At the TASK level, ordered Na₂AuI₂.₅Cl₀.₅ (C2/m) shows a theoretical bandgap energy of 1.84 eV.
At the rev-vdW-DF2 level, Pd₂NiSn₄ (R3̄m) shows a DOS within ~0.2 eV of E_F of 0.386 states/eV per atom.
According to PET-OMat-S (machine-learned potential), RuCo3Ni3 (R3m) has a softest optical mode frequency at q = 0 (negative if unstable) of 65.90 cm^-1.
At the vdW-DF3-opt1 level, CuIn₅ (P4/mmm) (-1.5% biaxial strain in the (100) plane) shows an atomic volume of 22.7 Å³/atom.
At the MGGAC level, FePd3Ag (Cmcm) shows a magnetic moment of 0.83 μ_B/atom.
According to GGA-PBEsol, GaAl₄B₃P₈ (Cm) has a heat of formation of -0.26 eV per atom.
According to SOGGA, SrTaB₄ (P6/mmm) has an atomic volume of 10.8 Å³/atom.
At the r²SCAN+D3(BJ) level, LaF₂I (R3̄m) (-1.5% biaxial strain in the (0001) plane) shows an E_strained − E_unstrained of 6.061 meV atom⁻¹ and a mean in-plane stress σ_∥ (positive = tensile) of -2.760 GPa.
According to PET-OMat-S (machine-learned potential), ordered In₀.₆₂₅Ga₀.₁₂₅Al₀.₂₅Sb (Cm) (remark: doubtful: it relaxed to a cell whose proportions differ from the given one's by over 8%; without LO-TO splitting) has a highest phonon wavenumber at q = 0 (without LO–TO splitting) of 221 cm^-1.
At the GGA-PBEsol level, VMo2Se2Te4 (P3m1) (on the lattice of HfMo2Se2Te4) shows a magnetic moment of 0.12 μ_B/atom.
At the HSE level, Rb₂LaYO₄ (P2/m) (on the lattice of K2LaYO4) shows a threshold energy for strong absorption (10 per micrometer) of 5.889 eV, a reflectance R at λ = 589 nm of 8.911 %, a real part of the complex refractive index at 589 nm of 1.851, an extinction coefficient at 589 nm of 0.000, a real part of the complex refractive index at 193 nm of 2.234 and an extinction coefficient at 193 nm of 0.285.
According to r²SCAN, Pd2AlGe (P21/c) has a heat of formation of -0.61 eV per atom.